Calculated properties

| Formula | System | Functional | Remark | Result |
|---|---|---|---|---|
| clean TiN(100) | reaction Ru(cymene)(chd) → Ru(cymene)* + chd* (Ru(cymene)(chd) = (1,3-cyclohexadiene)(p-cymene)ruthenium) at a full inhibitor layer of aniline (bound by aniline → C6H6N* + ½ H2; 4.5 per nm²), less one molecule per cell,, at a gas pressure of 10 Pa, in a 1.78 nm² simulation cell | transition-state theory on optB88-vdW//r2SCAN+rVV10 | not checked against measurements; a structure isn't fully relaxed; from a constrained structure, not a true saddle; its electronic state is in doubt; the final products' energy is unknown; the inhibitors move aside, over an unknown barrier; with estimated vibrations | log10 of the net rate per site in s⁻¹, ignoring competing reactions (150 °C) -56.2; log10 of the net rate per site in s⁻¹, ignoring competing reactions (250 °C) -46.0; log10 of the net rate per site in s⁻¹, ignoring competing reactions (350 °C) -39.0 |
| amorphous Al2O3 with 7.2 OH per nm² | reaction MoCl5 → MoCl4* + Cl* at a full inhibitor layer of octylphosphonic acid (bound by OctPO3H2 → OctPO3H2*; 4.5 per nm²), less one molecule per cell,, 1.11 nm² cell, gas at 10 Pa | transition-state theory on HSE06-D3(BJ)//r2SCAN+rVV10 | not checked against measurements; a product has no bond to the surface, and might desorb; a surface atom is drawn up, over an unknown barrier; an unconfirmed saddle; one patch of a glass that a learned potential made; the reference layer relaxed to a lower form; the slab has a lower form; with estimated vibrations | log10 of the net rate per site in s⁻¹, ignoring competing reactions (250 °C) -10.7; log10 of the net rate per site in s⁻¹, ignoring competing reactions (400 °C) -8.9; log10 of the net rate per site in s⁻¹, ignoring competing reactions (550 °C) -7.7 |
| amorphous SiO2 with 4.1 OH per nm² | reaction Ru(tmm)(CO)3 → Ru(tmm)(CO)2* + CO (Ru(tmm)(CO)3 = tricarbonyl(trimethylenemethane)ruthenium) at a full inhibitor layer of phenylphosphonic acid (bound by PhPO3H2 + OH* → PC6H6O3* + H2O; 3.4 per nm²), 1.45 nm² cell, gas at 10 Pa | transition-state theory on HSE06-D3(BJ)//r2SCAN+rVV10 | not checked against measurements; from a constrained structure, not a true saddle; one patch of a glass that a learned potential made; the final products' energy is unknown; the slab has a lower form; with estimated vibrations | log10 of the net rate per site in s⁻¹, ignoring competing reactions (150 °C) -72.7; log10 of the net rate per site in s⁻¹, ignoring competing reactions (250 °C) -59.1; log10 of the net rate per site in s⁻¹, ignoring competing reactions (350 °C) -49.9 |
| OH-terminated amorphous HfO<sub>2</sub> (6.7 OH nm⁻²) | reaction [C5H7O2]* + HfCpCl3 → Cl* + [C5H7O2]Hf(C5H5)Cl2* (HfCpCl3 = trichloro(cyclopentadienyl)hafnium) at a full inhibitor layer of acetylacetone (enol) (bound by Hacac + OH* → C5H7O2* + H2O; 3.3 per nm²), at a gas pressure of 10 Pa, in a 1.19 nm² simulation cell | transition-state theory on r2SCAN+rVV10 | not checked against measurements; from a constrained structure, not a true saddle; in the adsorbed product the ligand only bridges to the surface; one patch of a glass that a learned potential made; the product can fall back, so it assumes a further step that takes 1 s; the true top may be higher; with estimated vibrations | log10 of the net rate per site in s⁻¹, ignoring competing reactions (150 °C) -12.9; log10 of the net rate per site in s⁻¹, ignoring competing reactions (250 °C) -13.2; log10 of the net rate per site in s⁻¹, ignoring competing reactions (350 °C) -13.5 |
| clean (111) surface of copper | reaction Ta(NMe2)5 → Ta(NMe2)4* + NMe2* (Ta(NMe2)5 = pentakis(dimethylamido)tantalum) at a full inhibitor layer of aniline (bound by aniline → C6H6N* + ½ H2; 5.4 per nm²), at a gas pressure of 10 Pa, in a 1.48 nm² simulation cell | transition-state theory on optB88-vdW//r2SCAN+rVV10 | not checked against measurements; a higher saddle may lie on the way; a product has no bond to the surface, and might desorb; a surface atom is drawn up, over an unknown barrier; an unconfirmed saddle; the product can fall back, so it assumes a further step that takes 1 s; with estimated vibrations | log10 of the net rate per site in s⁻¹, ignoring competing reactions (150 °C) -29.5; log10 of the net rate per site in s⁻¹, ignoring competing reactions (250 °C) -26.7; log10 of the net rate per site in s⁻¹, ignoring competing reactions (350 °C) -24.8 |
| bare W(110) | reaction Mo(C6H6)2 → C12H11Mo* + H* (by C-H scission) at a full inhibitor layer of butanethiol (bound by BuSH → C4H9S* + ½ H2; 6.1 per nm²), 1.48 nm² cell, gas at 10 Pa | transition-state theory on r2SCAN+rVV10 | not checked against measurements; a structure isn't fully relaxed; from a constrained structure, not a true saddle; the final products' energy is unknown; the inhibitors move aside, over an unknown barrier; with estimated vibrations | log10 of the net rate per site in s⁻¹, ignoring competing reactions (150 °C) -70.2; log10 of the net rate per site in s⁻¹, ignoring competing reactions (250 °C) -56.9; log10 of the net rate per site in s⁻¹, ignoring competing reactions (350 °C) -47.8 |
| bare C54-TiSi2(001) | reaction [C4H9O3P]H* + Hf(NMe2)4 → [C4H9O3P]Hf(NMe2)3* + HNMe2 (Hf(NMe2)4 = tetrakis(dimethylamido)hafnium) at a full inhibitor layer of butylphosphonic acid (bound by BuPO3H2 → PC4H10O3* + H*; 3.8 per nm²), less one molecule per cell,, 1.57 nm² cell, gas at 10 Pa | transition-state theory on r2SCAN+rVV10 | not checked against measurements; a chelated product may be lower; from a constrained structure, not a true saddle; the slab has a lower form; the true top may be higher; with estimated vibrations | log10 of the net rate per site in s⁻¹, ignoring competing reactions (150 °C) 0.3; log10 of the net rate per site in s⁻¹, ignoring competing reactions (250 °C) -1.1; log10 of the net rate per site in s⁻¹, ignoring competing reactions (350 °C) -2.1 |
| OH-terminated amorphous Ta<sub>2</sub>O<sub>5</sub> (4.7 OH nm⁻²) | reaction MoCl5 → MoCl4* + Cl* at a full inhibitor layer of ethanol (bound by EtOH + OH* → C2H5O* + H2O; 4.7 per nm²), at a gas pressure of 10 Pa, in a 1.27 nm² simulation cell | transition-state theory on HSE06-D3(BJ)//r2SCAN+rVV10 | not checked against measurements; an unconfirmed saddle; in the adsorbed product the ligand only bridges to the surface; one patch of a glass that a learned potential made; the product can fall back, so it assumes a further step that takes 1 s; the slab has a lower form; with estimated vibrations | log10 of the net rate per site in s⁻¹, ignoring competing reactions (550 °C) -12.1 |
| clean (0001) surface of ruthenium | reaction [C5H7O2]* + HfCp2Me2 → Me* + [C5H7O2]Hf(C5H5)2Me* (HfCp2Me2 = bis(cyclopentadienyl)dimethylhafnium) at a full inhibitor layer of acetylacetone (enol) (bound by Hacac → C5H7O2* + ½ H2; 2.5 per nm²), at a gas pressure of 10 Pa, in a 1.57 nm² simulation cell | transition-state theory on rev-vdW-DF2//r2SCAN+rVV10 | not checked against measurements; other bonds change too; with estimated vibrations | log10 of the net rate per site in s⁻¹, ignoring competing reactions (150 °C) -3.6; log10 of the net rate per site in s⁻¹, ignoring competing reactions (250 °C) -3.6; log10 of the net rate per site in s⁻¹, ignoring competing reactions (350 °C) -3.6 |
| amorphous MoO3 with 4.1 OH per nm² (a model of molybdenum's native oxide), carrying the product of O-H* + Mo(NtBu)2(NMe2)2 → O-Mo(NtBu)2(NMe2)* + HNMe2 | reaction Mo(NtBu)2(NMe2)* + H2 → MoH(NtBu)(NHtBu)(NMe2)*, 1.46 nm² cell, gas at 10 Pa | transition-state theory on HSE06-D3(BJ)//r2SCAN+rVV10 | not checked against measurements; from a constrained structure, not a true saddle; one patch of a glass that a learned potential made; the product can fall back, so it assumes a further step that takes 1 s; with estimated vibrations | log10 of the net rate per site in s⁻¹, ignoring competing reactions (150 °C) -9.8; log10 of the net rate per site in s⁻¹, ignoring competing reactions (250 °C) -7.2; log10 of the net rate per site in s⁻¹, ignoring competing reactions (350 °C) -7.1; log10 of the net rate per site in s⁻¹, ignoring competing reactions (450 °C) -7.5 |
| clean (111) surface of platinum | reaction C4H9S* + H2O → BuSH + OH* at a full inhibitor layer of butanethiol (bound by BuSH → C4H9S* + ½ H2; 5.4 per nm²), at a gas pressure of 10 Pa, in a 1.67 nm² simulation cell | transition-state theory on optB88-vdW//r2SCAN+rVV10 | r2SCAN+rVV10 missed its lab check on layers' densities and losses; the loss may only thin the layer; the reference surface relaxed to a lower form | log10 of the net rate per site in s⁻¹, ignoring competing reactions (150 °C) -17.6; log10 of the net rate per site in s⁻¹, ignoring competing reactions (250 °C) -14.1; log10 of the net rate per site in s⁻¹, ignoring competing reactions (350 °C) -11.7; log10 of the net rate per site in s⁻¹, ignoring competing reactions (450 °C) -9.9 |
| a-WO<sub>3</sub> surface (4.1 OH nm⁻²) representing the native oxide of tungsten | reaction O-H* + HfCl4 → O-HfCl3* + HCl at a full inhibitor layer of trimethoxy(propyl)silane (bound by Si(nPr)(OMe)3 + H* → SiC5H13O2* + CH4O; 2.0 per nm²), at a gas pressure of 10 Pa, in a 1.46 nm² simulation cell | transition-state theory on r2SCAN+rVV10 | not checked against measurements; a higher saddle may lie on the way; an unconfirmed saddle; one patch of a glass that a learned potential made; with estimated vibrations | log10 of the net rate per site in s⁻¹, ignoring competing reactions (150 °C) -4.2; log10 of the net rate per site in s⁻¹, ignoring competing reactions (250 °C) -3.5; log10 of the net rate per site in s⁻¹, ignoring competing reactions (350 °C) -3.1 |
| bare cubic TaN(100), distorted | reaction butanal → C4H7O* + H* (by C-H scission, on the surface's metal atoms), at a gas pressure of 10 Pa, in a 1.54 nm² simulation cell | transition-state theory on optB88-vdW//r2SCAN+rVV10 | r2SCAN+rVV10 missed its lab check on sticking probabilities; a bond of the adsorbed molecule is much longer than in the gas; a lower path may exist; a structure isn't fully relaxed; assumes that the H is carried off; its electronic state is in doubt; the ideal slab's distortion is peculiar to this cell; with estimated vibrations | log10 of the net rate per site in s⁻¹, ignoring competing reactions (150 °C) 0.3; log10 of the net rate per site in s⁻¹, ignoring competing reactions (250 °C) 2.9; log10 of the net rate per site in s⁻¹, ignoring competing reactions (350 °C) 4.2; log10 of the net rate per site in s⁻¹, ignoring competing reactions (450 °C) 4.4 |
| bare β-Mo2N(001) | reaction MoCl5 → MoCl4* + Cl*, at a gas pressure of 10 Pa, in a 1.44 nm² simulation cell | transition-state theory on r2SCAN+rVV10 | this method missed its lab check on sticking probabilities; its electronic state is in doubt; r2SCAN+rVV10's magnetism here may be an artefact; the slab has a lower form | log10 of the net rate per site in s⁻¹, ignoring competing reactions (150 °C) 4.2; log10 of the net rate per site in s⁻¹, ignoring competing reactions (250 °C) 4.1; log10 of the net rate per site in s⁻¹, ignoring competing reactions (350 °C) 4.0; log10 of the net rate per site in s⁻¹, ignoring competing reactions (450 °C) 3.7 |
| amorphous Si3N4 with 4.3 NH2 and 4.3 NH per nm², carrying the product of N-H* + CoCp2 → N-Co(C5H5)* + CpH | reaction Co(C5H5)* + H2 → CoH(C5H5)* + H* (with that H on an atom that held the fragment), at a gas pressure of 10 Pa, in a 1.16 nm² simulation cell | transition-state theory on r2SCAN+rVV10 | not checked against measurements; a bond of the adsorbed molecule is much longer than in the gas; includes a rearrangement of the surface; its edge-sharing tetrahedra may be unusually reactive; one patch of a glass that a learned potential made; the precursor's own reaction is doubtful; the product can fall back, so it assumes a further step that takes 1 s; the reference surface relaxed to a lower form; the slab has a lower form | log10 of the net rate per site in s⁻¹, ignoring competing reactions (150 °C) -5.0; log10 of the net rate per site in s⁻¹, ignoring competing reactions (250 °C) -6.1; log10 of the net rate per site in s⁻¹, ignoring competing reactions (350 °C) -6.8; log10 of the net rate per site in s⁻¹, ignoring competing reactions (450 °C) -7.3 |